HfO2(-111) (monoclinic, hydroxylated, 2.3 terminal OH nm⁻² + 2.3 bridging OH nm⁻²), surface Hf atom (bonded to 6 O, and to N of the adsorbate; 1.8 Å below the adsorbate-free surface's top heavy atom) beside intact adsorbed SiH3(NEt2), surface coverage 0.76 nm⁻² | r2SCAN ΔSCF on r2SCAN+rVV10 geometries (remark: its lab check passed, but had no case like this; its calibration, in a metal, may not carry over; less sure for a transition metal in a compound) | BE(Hf 4f7/2) relative to E_vac of the surface prior to adsorption (single-line experimental calibration) 21.42 eV